First-principles data

r²SCAN gives Zr₂MoRu [Fm3̄m] (wavelength: 633, thickness: 10) a chroma C* of 0.00, a share of sunlight that a flat surface absorbs of 35 %, a transmittance of daylight through a film 10 nm thick of 21 %, a width of the hyperbolic range of photon energy of 0.00 eV, a contrast of the reflectance between polarisations at 633 nm of 0 points and a mean absorption of a small sphere in water from 400 to 700 nm of 11.4 μm² per μm³.
optB86b-vdW gives SnI2Cl6 [C2/m] an energy of formation of -0.7 eV per atom.
optB86b-vdW predicts that Sb2OS2 [P21/m] has an energy of formation of -0.7 eV per atom.
HSE06 predicts that MgGaSbTe [R3m] has a calculated band gap of 1.1 eV.
r²SCAN, fully quasi-harmonic predicts that YSiB [P6̄m2] has a mean linear thermal expansion at 300 K in the full quasi-harmonic approximation by r2SCAN of 8.6 10⁻⁶/K.
r²SCAN, averaged at 300 K gives CaCdSi₂O₆ [C2/c] a mean hole mass of 2.81 mₑ.
r²SCAN gives LiIn3 [P63/mmc] a net moment of 0.0 μB per atom.
linear response in r²SCAN gives ReZn [P-6m2] an electron-phonon coupling λ in r2SCAN of 0.67.